Calculated properties

Formula; Space group; System; Theory; Result
potassium lead hexanitronickelate(II) (K2PbNi(NO2)6); Fm-3; (110) slab, outermost layer O, subsurface 2 O, 2 N, O and 2 O, from the bulk band edges; r2SCAN+U; ionization energy 6.82 eV
Ca2VO4Cl; Pbcm; Ca on V's site, in the growth that favours it most; r2SCAN with HSE06 band edges; "formation energy with Fermi level at valence band top (charge +3) 1.77 eV; formation energy with Fermi level at valence band top (charge +2) 2.72 eV; formation energy with Fermi level at valence band top (charge +1) 4.12 eV; formation energy with Fermi level at valence band top (charge 0) 5.78 eV; formation energy with Fermi level at valence band top (charge -1) 8.27 eV; formation energy with Fermi level at valence band top (charge -2) 10.42 eV"
(0001) delafossite AgRhO2 surface; -; outermost layer Ag, subsurface O, from the bulk band edges; HSE06; ionization energy 5.45 eV
BiScO4; P2/c; (001) surface, ending in half a plane of O over half a plane of O and BiSc, from the bulk band edges; HSE06; electron affinity 5.75 eV
Ge4SeS3; P-1; point defect Ga(Ge), site 2i at 0.38 0.25 0.88; r2SCAN+rVV10 with HSE06 band edges; "transition level above valence band (0/-1) 0.55 eV; transition level below conduction band (0/-1) 1.08 eV"
beta-ZrSi; Cmcm; (111) surface, ending in Si over Zr; r2SCAN; work function 4.12 eV
(01-12) shandite-type Rh3In2S2 surface; -; outermost layer S, subsurface 2 Rh; r2SCAN; work function 5.49 eV
rhodium(III) oxide(II); -; point defect H(i); HSE06; "transition level above valence band (+1/0) 1.64 eV; transition level below conduction band (+1/0) 0.90 eV"